Calculated properties

the reaction CH3NCO* → CH3N* + CO* on Ru(10-11) by harmonic transition-state theory on rev-vdW-DF2 (remark: this method missed its lab check on barriers) → log₁₀ of the forward rate constant k_f (s⁻¹) at 200 °C 9.0, log₁₀ of the forward rate constant k_f (s⁻¹) at 300 °C 9.8, log₁₀ of the forward rate constant k_f (s⁻¹) at 400 °C 10.3, common logarithm of the rate constant of the back reaction in s⁻¹ per site, at 300 °C and unit coverages -1.8, log₁₀ of the surface reaction probability per collision from the gas phase at 300 °C 0.0
dissociation of adsorbed SiH3F into adsorbed SiH3 and F on Mo(111) by harmonic transition-state theory on optB88-vdW//rev-vdW-DF2 (remark: the same calculation in rev-vdW-DF2 missed its lab check on barriers; it probably has a faster way to split; DFT didn't follow the whole path) → log₁₀ of the forward rate constant k_f (s⁻¹) at 200 °C 12.2, log₁₀ of the forward rate constant k_f (s⁻¹) at 300 °C 12.4, log₁₀ of the forward rate constant k_f (s⁻¹) at 400 °C 12.6, common logarithm of the rate constant of the back reaction in s⁻¹ per site, at 300 °C and unit coverages 0.7, log₁₀ of the surface reaction probability per collision from the gas phase at 300 °C 0.0
surface step TiI(ads) → Ti(ads) + I(ads) on C54-phase TiSi2(111) with Si termination by harmonic transition-state theory on optB88-vdW//rev-vdW-DF2 (remark: the same calculation in rev-vdW-DF2 missed its lab check on barriers) → log₁₀ of the forward rate constant k_f (s⁻¹) at 200 °C 2.9, log₁₀ of the forward rate constant k_f (s⁻¹) at 300 °C 4.5, log₁₀ of the forward rate constant k_f (s⁻¹) at 400 °C 5.7, common logarithm of the rate constant of the back reaction in s⁻¹ per site, at 300 °C and unit coverages 12.4
reaction tmeda* → CH3N(CH2)CH2CH2N(CH3)CH3* + H* on Al/Co-terminated CoAl(110), tmeda: tetramethylethylenediamine by harmonic transition-state theory on r2SCAN+rVV10//rev-vdW-DF2 (remark: the same calculation in rev-vdW-DF2 missed its lab check on barriers; the slab's lower magnetic state isn't used) → log₁₀ of the forward rate constant k_f (s⁻¹) at 200 °C 8.3, log₁₀ of the forward rate constant k_f (s⁻¹) at 300 °C 9.1, log₁₀ of the forward rate constant k_f (s⁻¹) at 400 °C 9.7, common logarithm of the rate constant of the back reaction in s⁻¹ per site, at 300 °C and unit coverages 0.2, log₁₀ of the surface reaction probability per collision from the gas phase at 300 °C 0.0